| compound | symmetry | theory | remark | ω_max(Γ) [cm^-1] |
|---|---|---|---|---|
| ordered BiSbSe1.5Te1.5 | Cm | PET-MAD-S 1.6 (machine-learned potential) | without LO-TO splitting | 184 |
| MgFeF4 | Cmmm | PET-OMat-S (machine-learned potential) | without LO-TO splitting | 482 |
| ZrTiSi2 | Pmn21 | PET-OMAD-S (machine-learned potential) | without LO-TO splitting | 427 |
| NiPtFe | P3m1 | SevenNet-l3i5 (machine-learned potential) | without LO-TO splitting | 327 |